Computed values

[r2SCAN] triclinic Rb₄BeO₃ [P1̄]: electron effective mass m* = 0.47 m_0
[r2SCAN] orthorhombic La₂Ni₅Cu₅ [Pmmm]: elastic constant C11 = 239 GPa, elastic constant C12 = 86.0 GPa, elastic constant C13 = 89.3 GPa, elastic constant C22 = 184 GPa, elastic constant C23 = 101 GPa, elastic constant C33 = 194 GPa
[r2SCAN+rVV10] MnOs2O8 [P-1]: density-of-states mass of conduction electrons = 3.5 m_0, CB effective density of states at 300 K = 1.6e+20 cm^-3, gap to the next-higher conduction band in the same spin channel = 0.20 eV, effective mass (holes) = 0.75 m_0, hole density-of-states effective mass = 1.1 m_0, effective valence band density of states (300 K) = 2.7e+19 cm^-3
[r2SCAN] tetragonal Pt₇Ge₂Sb [I4/mmm]: elastic constant C11 = 265 GPa, elastic constant C12 = 191 GPa, elastic constant C13 = 172 GPa, elastic constant C33 = 220 GPa, elastic constant C44 = 50.8 GPa, elastic constant C66 = 114 GPa
[r2SCAN] TbMn6Ge6 [P6/mmm]: rigidity modulus = 96.4 GPa, elastic modulus (E) = 233 GPa, Poisson's ratio ν = 0.21, volumetric mass density = 8.09 g/cm³, bulk modulus under hydrostatic loading = 132 GPa, elastic anisotropy index Aᵁ = 0.12
[r2SCAN] orthorhombic Y₂PdGe₃ [Pmm2]: ρλ product along the least favorable axis = 32.0 ×10⁻¹⁶ Ω m²
[r2SCAN] Mg12PdCu6 [Im-3]: real permittivity ε′ at 633 nm = -26, absorptive part ε_2 of the complex permittivity for 633 nm light = 15
[r2SCAN] orthorhombic Ta₆Cr₅Al [Immm]: ⟨V_Bader⟩(Ta) = 16.6 Å^3, ⟨V_Bader⟩(Cr) = 13.4 Å^3, ⟨V_Bader⟩(Al) = 12.7 Å^3
[HSE06] cubic Cs₂KLuF₆ [Fm3̄m]: calculated direct band gap = 8.50 eV, calculated E_gap with SO coupling = 8.29 eV, calculated SOC-corrected minimum direct gap = 8.29 eV
[HSE06] triclinic C₁₆H₁₂N₂OS [P1̄]: calculated direct band gap = 3.64 eV, calculated E_gap with SO coupling = 3.61 eV
[r2SCAN] AuCdSb [F-43m]: number of 5p electrons per antimony atom in filled states = 3.9, centre of gravity of the occupied Sb 5p states with respect to the Fermi energy = -3.49 eV
[r2SCAN] hexagonal Y₃Mg₃PtGe₂ [P6̄2m]: volume = 21.6 Å³/atom